With r²SCAN, we obtain for Sc6MnSb2 in P-62m a formation energy of -0.65 eV per atom.
Calculations on TlInS2-III with G0W0 with spin-orbit coupling yield a calculated band gap of 1.01 eV. In experiments on TlInS2 (C2/c), the band gap is 2.2 eV (indirect).
With PBE0, we obtain for Sr4CdO5 in I4/m a formation energy of -2.43 eV per atom.
With r²SCAN, we obtain for an Al_i center in SrNb4O6 in P4/mmm a binding energy of one added Al atom of -2.21 eV, a voltage for one added Al atom of -0.74 V, a volume that one added Al atom takes up of 11.8 Å³ and a change of the cell's net moment with one Al atom added of 0.00 μB.
Calculations on rock-salt BaO with derived from HSE06, and from the study of doping limits (r2SCAN, against HSE06's band edges) yield a span between the two doping limits of 3.75 eV.
Calculations on orthorhombic Sr2Ge with the study of doping limits (r2SCAN, against HSE06's band edges) yield a n-type doping limit below the conduction-band bottom of -0.60 eV and a p-type doping limit above the valence-band top of -0.30 eV.
With r²SCAN, we obtain for La8Ir24Ga15Bi in Cmm2 a formation energy of -0.70 eV per atom.
Calculations on the (1 0 0) facet of MgSiO3 in C2/c with HSE06, as a correction to r2SCAN (remark: a learned potential puts a cut that couldn't be used 0.43 J/m² lower; the crystal distorts in a learned potential) yield an electron affinity by HSE06 of 1.97 eV and an ionisation energy by HSE06 of 8.08 eV.
With r²SCAN, we obtain for Ba2SrOsO6 in P-1 a largest atomic moment of 0.84 μB, a magnetisation of 0.00 T, a size of the spin polarisation at Fermi level of 0.00 % and a lead of parallel spins over the best other order of -7 meV per magnetic atom.
Calculations on EuIr4In2Ge4 in I-42m with r²SCAN yield a bulk modulus of 149 GPa.
With r²SCAN, we obtain for YB4 in P4/mbm a shear modulus of 149 GPa and a Young's modulus of 352 GPa. As measured, it has a Young's modulus of 350 GPa.
Calculations on the (1 0 0) facet of LaAs5 in P21/m with r²SCAN yield an adsorption energy of whole CH4 in r2SCAN of -0.20 eV.
Calculations on Y8Al7VO24 in P-1 with r2SCAN0 yield a calculated band gap of 4.55 eV.
With HSE06, we obtain for NaBaNdWO6 in F-43m (remark: 4f levels left out) a calculated least direct gap of 3.88 eV and a calculated band gap with spin-orbit coupling of 3.82 eV.
Calculations on YZr2Ga in P4/mmm with r2SCAN+rVV10 yield a volume of 21.9 Å³ per atom.
Calculations on AgGa2AsSe2 in I-4m2 with r2SCANh yield a calculated least direct gap of 0.92 eV, a calculated band gap with spin-orbit coupling of 0.84 eV, a density of 5.51 g/cm³ and an energy above competing phases of 24 meV/atom.